First-principles data

Calculations on cubic MnO4Ti2 (+1.5% uniaxial strain along [110], other dimensions held) with TPSS yield a D(E) averaged from about 0.4 eV below to about 0.4 eV above E_F of 0.506 states/eV per atom, a spin polarization ratio near the Fermi energy of -51.77 % and a maximum local spin moment of 4.193 Bohr magnetons.